When copper germanide (Cu5Ge) (Cmmm, orthorhombic) is calculated with r2SCAN, the rms displacement of Cu along the a axis at 298 K is 0.087 Å, the u_rms(Cu) along b at 298 K is 0.089 Å, the r.m.s. amplitude of thermal vibration of Cu along the c-axis at T = 298 K is 0.087 Å, the rms displacement of Ge along the a axis at 298 K is 0.079 Å, the u_rms(Ge) along b at 298 K is 0.088 Å and the r.m.s. amplitude of thermal vibration of Ge along the c-axis at T = 298 K is 0.083 Å. When Al1 Cs2 O10 P3 (P21/c, monoclinic) is calculated with r2SCAN, the rms displacement of Cs along the a axis at 298 K is 0.150 Å, the u_rms(Cs) along b at 298 K is 0.148 Å, the r.m.s. amplitude of thermal vibration of Cs along the c-axis at T = 298 K is 0.135 Å, the rms displacement of Al along the a axis at 298 K is 0.096 Å, the u_rms(Al) along b at 298 K is 0.096 Å and the r.m.s. amplitude of thermal vibration of Al along the c-axis at T = 298 K is 0.076 Å. When CaSc3(BO3)4 (R32) is calculated with r2SCAN, the r.m.s. amplitude of thermal vibration of Ca along the c-axis at T = 298 K is 0.104 Å, the root mean square atomic displacement (Ca, ⊥ c, 298 K) is 0.106 Å, the r.m.s. amplitude of thermal vibration of Sc along the c-axis at T = 298 K is 0.084 Å, the root mean square atomic displacement (Sc, ⊥ c, 298 K) is 0.072 Å, the r.m.s. amplitude of thermal vibration of B along the c-axis at T = 298 K is 0.088 Å and the root mean square atomic displacement (B, ⊥ c, 298 K) is 0.074 Å. We ran r2SCAN on B3 Ba2 O9 Sc1 Zn1 (P-1, triclinic) and found that its rms displacement of O along the a axis at 298 K is 0.106 Å, its u_rms(O) along b at 298 K is 0.102 Å and its r.m.s. amplitude of thermal vibration of O along the c-axis at T = 298 K is 0.089 Å. When Cs2CaThTe4 (P2/m) is calculated with r²SCAN+rVV10, the rms displacement of Th along the a axis at 298 K is 0.104 Å, the u_rms(Th) along b at 298 K is 0.093 Å, the r.m.s. amplitude of thermal vibration of Th along the c-axis at T = 298 K is 0.106 Å, the rms displacement of Te along the a axis at 298 K is 0.117 Å, the u_rms(Te) along b at 298 K is 0.115 Å and the r.m.s. amplitude of thermal vibration of Te along the c-axis at T = 298 K is 0.114 Å. We ran r2SCAN on Ag2 Mg1 S4 Si1 (I-42m, tetragonal) and found that its r.m.s. amplitude of thermal vibration of S along the c-axis at T = 298 K is 0.119 Å and its root mean square atomic displacement (S, ⊥ c, 298 K) is 0.120 Å. When bismuth selenide (Bi8Se9) (R-3m, rhombohedral) is calculated with r²SCAN+rVV10, the r.m.s. amplitude of thermal vibration of Bi along the c-axis at T = 298 K is 0.142 Å, the root mean square atomic displacement (Bi, ⊥ c, 298 K) is 0.112 Å, the r.m.s. amplitude of thermal vibration of Se along the c-axis at T = 298 K is 0.118 Å and the root mean square atomic displacement (Se, ⊥ c, 298 K) is 0.101 Å. When S2 Se3 Sr6 Te1 (C2/m, monoclinic) is calculated with r²SCAN+rVV10, the rms displacement of Se along the a axis at 298 K is 0.096 Å, the u_rms(Se) along b at 298 K is 0.096 Å, the r.m.s. amplitude of thermal vibration of Se along the c-axis at T = 298 K is 0.096 Å, the rms displacement of S along the a axis at 298 K is 0.097 Å, the u_rms(S) along b at 298 K is 0.099 Å and the r.m.s. amplitude of thermal vibration of S along the c-axis at T = 298 K is 0.100 Å. When Ge1 Mg1 O8 P2 (C2/m, monoclinic) is calculated with r2SCAN, the rms displacement of P along the a axis at 298 K is 0.057 Å, the u_rms(P) along b at 298 K is 0.054 Å, the r.m.s. amplitude of thermal vibration of P along the c-axis at T = 298 K is 0.062 Å, the rms displacement of O along the a axis at 298 K is 0.075 Å, the u_rms(O) along b at 298 K is 0.074 Å and the r.m.s. amplitude of thermal vibration of O along the c-axis at T = 298 K is 0.075 Å. We ran r²SCAN+rVV10 on sodium manganese telluride (Na2MnTe2) (Ibam, orthorhombic) and found that its rms displacement of Te along the a axis at 298 K is 0.153 Å, its u_rms(Te) along b at 298 K is 0.146 Å and its r.m.s. amplitude of thermal vibration of Te along the c-axis at T = 298 K is 0.126 Å. We ran r2SCAN on intermetallic ScFe4Al8 (I4/mmm, tetragonal) and found that its r.m.s. amplitude of thermal vibration of Sc along the c-axis at T = 298 K is 0.078 Å, its root mean square atomic displacement (Sc, ⊥ c, 298 K) is 0.080 Å, its r.m.s. amplitude of thermal vibration of Fe along the c-axis at T = 298 K is 0.061 Å, its root mean square atomic displacement (Fe, ⊥ c, 298 K) is 0.063 Å, its r.m.s. amplitude of thermal vibration of Al along the c-axis at T = 298 K is 0.077 Å and its root mean square atomic displacement (Al, ⊥ c, 298 K) is 0.073 Å. When Ba1 O24 P6 Sn4 (R-3, rhombohedral) is calculated with r2SCAN, the r.m.s. amplitude of thermal vibration of Ba along the c-axis at T = 298 K is 0.062 Å, the root mean square atomic displacement (Ba, ⊥ c, 298 K) is 0.137 Å, the r.m.s. amplitude of thermal vibration of Sn along the c-axis at T = 298 K is 0.060 Å, the root mean square atomic displacement (Sn, ⊥ c, 298 K) is 0.067 Å, the r.m.s. amplitude of thermal vibration of P along the c-axis at T = 298 K is 0.067 Å and the root mean square atomic displacement (P, ⊥ c, 298 K) is 0.068 Å. When B4 O7 V1 (Cmcm, orthorhombic) is calculated with r²SCAN+U, the rms displacement of O along the a axis at 298 K is 0.061 Å, the u_rms(O) along b at 298 K is 0.062 Å and the r.m.s. amplitude of thermal vibration of O along the c-axis at T = 298 K is 0.058 Å. We ran r2SCAN on samarium iron aluminum sulfide (Sm3FeAlS7) (P63, hexagonal) and found that its r.m.s. amplitude of thermal vibration of S along the c-axis at T = 298 K is 0.092 Å and its root mean square atomic displacement (S, ⊥ c, 298 K) is 0.092 Å. We ran r2SCAN on sodium orthosilicate (P-1, triclinic) and found that its rms displacement of Na along the a axis at 298 K is 0.108 Å, its u_rms(Na) along b at 298 K is 0.110 Å, its r.m.s. amplitude of thermal vibration of Na along the c-axis at T = 298 K is 0.114 Å, its rms displacement of Si along the a axis at 298 K is 0.074 Å, its u_rms(Si) along b at 298 K is 0.075 Å and its r.m.s. amplitude of thermal vibration of Si along the c-axis at T = 298 K is 0.078 Å. When Na4UMo4O16 (I41/a) is calculated with r²SCAN+U, the r.m.s. amplitude of thermal vibration of Na along the c-axis at T = 298 K is 0.118 Å, the root mean square atomic displacement (Na, ⊥ c, 298 K) is 0.130 Å, the r.m.s. amplitude of thermal vibration of U along the c-axis at T = 298 K is 0.085 Å, the root mean square atomic displacement (U, ⊥ c, 298 K) is 0.078 Å, the r.m.s. amplitude of thermal vibration of Mo along the c-axis at T = 298 K is 0.095 Å and the root mean square atomic displacement (Mo, ⊥ c, 298 K) is 0.089 Å. We ran r2SCAN on K2GeF6 (P-3m1) and found that its r.m.s. amplitude of thermal vibration of K along the c-axis at T = 298 K is 0.153 Å, its root mean square atomic displacement (K, ⊥ c, 298 K) is 0.128 Å, its r.m.s. amplitude of thermal vibration of Ge along the c-axis at T = 298 K is 0.116 Å, its root mean square atomic displacement (Ge, ⊥ c, 298 K) is 0.096 Å, its r.m.s. amplitude of thermal vibration of F along the c-axis at T = 298 K is 0.149 Å and its root mean square atomic displacement (F, ⊥ c, 298 K) is 0.133 Å. When HZO (Cmmm, orthorhombic) is calculated with r2SCAN, the rms displacement of Hf along the a axis at 298 K is 0.059 Å, the u_rms(Hf) along b at 298 K is 0.067 Å, the r.m.s. amplitude of thermal vibration of Hf along the c-axis at T = 298 K is 0.053 Å, the rms displacement of Zr along the a axis at 298 K is 0.073 Å, the u_rms(Zr) along b at 298 K is 0.060 Å and the r.m.s. amplitude of thermal vibration of Zr along the c-axis at T = 298 K is 0.053 Å. We ran r²SCAN+rVV10 on Cd1 Cu2 Ge1 Se2 Te2 (C2, monoclinic) and found that its rms displacement of Se along the a axis at 298 K is 0.107 Å, its u_rms(Se) along b at 298 K is 0.111 Å and its r.m.s. amplitude of thermal vibration of Se along the c-axis at T = 298 K is 0.109 Å. When magnesium hafnium zirconium nitride (Mg3Hf2ZrN6) (C2/m, monoclinic) is calculated with r2SCAN, the rms displacement of Mg along the a axis at 298 K is 0.077 Å, the u_rms(Mg) along b at 298 K is 0.077 Å, the r.m.s. amplitude of thermal vibration of Mg along the c-axis at T = 298 K is 0.068 Å, the rms displacement of Hf along the a axis at 298 K is 0.051 Å, the u_rms(Hf) along b at 298 K is 0.051 Å and the r.m.s. amplitude of thermal vibration of Hf along the c-axis at T = 298 K is 0.060 Å. We ran r2SCAN on BaNp(PO4)2 (C2/c) and found that its rms displacement of P along the a axis at 298 K is 0.077 Å, its u_rms(P) along b at 298 K is 0.072 Å, its r.m.s. amplitude of thermal vibration of P along the c-axis at T = 298 K is 0.075 Å, its rms displacement of O along the a axis at 298 K is 0.095 Å, its u_rms(O) along b at 298 K is 0.094 Å and its r.m.s. amplitude of thermal vibration of O along the c-axis at T = 298 K is 0.100 Å. When Na3IrO4 (Cmmm) is calculated with r2SCAN, the rms displacement of Na along the a axis at 298 K is 0.099 Å, the u_rms(Na) along b at 298 K is 0.126 Å, the r.m.s. amplitude of thermal vibration of Na along the c-axis at T = 298 K is 0.096 Å, the rms displacement of Ir along the a axis at 298 K is 0.063 Å, the u_rms(Ir) along b at 298 K is 0.062 Å and the r.m.s. amplitude of thermal vibration of Ir along the c-axis at T = 298 K is 0.051 Å. When Cs2Sr2BiSb (P4mm) is calculated with r²SCAN+rVV10, the r.m.s. amplitude of thermal vibration of Cs along the c-axis at T = 298 K is 0.166 Å, the root mean square atomic displacement (Cs, ⊥ c, 298 K) is 0.228 Å, the r.m.s. amplitude of thermal vibration of Sr along the c-axis at T = 298 K is 0.159 Å, the root mean square atomic displacement (Sr, ⊥ c, 298 K) is 0.126 Å, the r.m.s. amplitude of thermal vibration of Bi along the c-axis at T = 298 K is 0.142 Å and the root mean square atomic displacement (Bi, ⊥ c, 298 K) is 0.140 Å. We ran r²SCAN+rVV10 on lanthanum aluminum telluride (LaAlTe2) (Pm, monoclinic) and found that its rms displacement of La along the a axis at 298 K is 0.082 Å, its u_rms(La) along b at 298 K is 0.082 Å, its r.m.s. amplitude of thermal vibration of La along the c-axis at T = 298 K is 0.086 Å, its rms displacement of Al along the a axis at 298 K is 0.137 Å, its u_rms(Al) along b at 298 K is 0.105 Å and its r.m.s. amplitude of thermal vibration of Al along the c-axis at T = 298 K is 0.102 Å.